Computed values

We ran DFT-PBEsol on PtTi₃Si₄ (Amm2, no. 38) (at the lattice parameters of PtNi₃Si₄) and found that its N(E) within ~0.2 eV of E_F is 0.619 states/eV per atom.
We ran DFT-r2SCAN on NbWSi4 (Amm2) (-1.2% biaxial strain in the (010) plane) and found that its N(E) within ~0.2 eV of E_F is 0.546 states/eV per atom and its average in-plane normal stress (+ tensile, − compressive) is -4.263 GPa.
We ran DFT-PBEsol on an ultrathin sheet of ordered FeS₀.₅Te₀.₅ and found that its N(E) within ~0.2 eV of E_F is 0.712 states/eV per atom.
We ran rev-vdW-DF2 on GeSiPAs (R3m, no. 160) and found that its N(E) within ~0.2 eV of E_F is 0.299 states/eV per atom and its mean carrier speed at the Fermi energy is 9.920 10⁵ m/s.
When PbGeMo2Te6 (R3) (+3% biaxial strain in the (0001) plane, other dimensions held) is calculated with rev-vdW-DF2, the N(E) within ~0.2 eV of E_F is 0.450 states/eV per atom, the near-E_F spin polarization is 80.19 %, the largest local spin magnetic moment μ_spin is 1.910 μ_B, the E(ε) − E(0) is 16.21 meV/atom and the average in-plane normal stress (+ tensile, − compressive) is 2.810 GPa.
We ran DFT-PBEsol on Pt₆GeSi₂ (P6̄, no. 174) (+1.5% (0001) biaxial strain) and found that its N(E) within ~0.2 eV of E_F is 0.194 states/eV per atom, its E(ε) − E(0) is 3.414 meV/atom and its average in-plane normal stress (+ tensile, − compressive) is 2.471 GPa.
When Co₃Au₃Sn₂ (R3̄m, no. 166) is calculated with DFT (LDA), the N(E) within ~0.2 eV of E_F is 1.010 states/eV per atom, the near-E_F spin polarization is -52.73 % and the largest local spin magnetic moment μ_spin is 1.523 μ_B.
When CoCu₂Al (R3̄m, no. 166) is calculated with DFT-PBE, the N(E) within ~0.2 eV of E_F is 0.623 states/eV per atom, the mean carrier speed at the Fermi energy is 3.839 10⁵ m/s, the near-E_F spin polarization is -40.68 % and the largest local spin magnetic moment μ_spin is 1.723 μ_B.
We ran rSCAN on BiSn (Fm3̄m, no. 225) (remark: doubtful) and found that its N(E) within ~0.2 eV of E_F is 0.518 states/eV per atom and its mean carrier speed at the Fermi energy is 13.60 10⁵ m/s.
When Ta₂Si₃C₂Ge₃ (R3m, no. 160) is calculated with SCAN, the N(E) within ~0.2 eV of E_F is 0.485 states/eV per atom.
When SnAl₆ (C2/m, no. 12) is calculated with revPBE+D3(BJ) (remark: doubtful: the k-mesh, or the interpolation on it, may be too coarse), the N(E) within ~0.2 eV of E_F is 0.433 states/eV per atom.
We ran DFT-PBEsol on TaWGe2Si2 (C2/m) (+1% biaxial strain in the (010) plane) (remark: doubtful: the k-mesh, or the interpolation on it, may be too coarse) and found that its N(E) within ~0.2 eV of E_F is 0.271 states/eV per atom.
We ran r²SCAN+rVV10 on Ni4GeSi3 (Pm) and found that its N(E) within ~0.2 eV of E_F is 0.248 states/eV per atom.
We ran LAK on Sc₃NiC₄ (Immm, no. 71) and found that its N(E) within ~0.2 eV of E_F is 0.197 states/eV per atom.
We ran DFT-PBEsol on Sn₂SSe₂Te (P3m1, no. 156) and found that its N(E) within ~0.2 eV of E_F is 0.555 states/eV per atom.
We ran DFT-r2SCAN on Ba2ZrNbO6 (P4/mmm) (-4.5% uniaxial strain along [001]) and found that its N(E) within ~0.2 eV of E_F is 0.206 states/eV per atom.
When Ga₃AlSb₃As (R3m, no. 160) is calculated with DFT-PBEsol (remark: doubtful), the N(E) within ~0.2 eV of E_F is 0.031 states/eV per atom.
When Fe (Fm-3m) is calculated with PW91 (remark: doubtful), the N(E) within ~0.2 eV of E_F is 1.738 states/eV per atom and the mean carrier speed at the Fermi energy is 3.551 10⁵ m/s.
We ran DFT-PBEsol on CoPdPt2Ge2Si2 (I4mm) (+0.5% biaxial strain in the (001) plane) and found that its N(E) within ~0.2 eV of E_F is 0.214 states/eV per atom, its E(ε) − E(0) is 0.568 meV/atom and its average in-plane normal stress (+ tensile, − compressive) is 1.312 GPa.
We ran optB88-vdW on LiZrNbAg (Pmm2, no. 25) and found that its N(E) within ~0.2 eV of E_F is 0.942 states/eV per atom.
When GeHf₃C₃Sn (P3m1, no. 156) (at a pressure of 6 GPa) is calculated with DFT-PBEsol, the N(E) within ~0.2 eV of E_F is 0.137 states/eV per atom.
We ran TPSS on ordered Hf₁.₅Ti₁.₅C₂ (P3m1, no. 156) (at a pressure of 8 GPa) and found that its N(E) within ~0.2 eV of E_F is 0.408 states/eV per atom.
When Pt₃Al₄ (C2/m, no. 12) (at the lattice parameters of Ni₃Al₄) is calculated with DFT-PBE, the N(E) within ~0.2 eV of E_F is 0.308 states/eV per atom.
We ran DFT-PBEsol on Y₂Al₂GeSi (Amm2, no. 38) (at a pressure of 16 GPa) and found that its N(E) within ~0.2 eV of E_F is 0.266 states/eV per atom.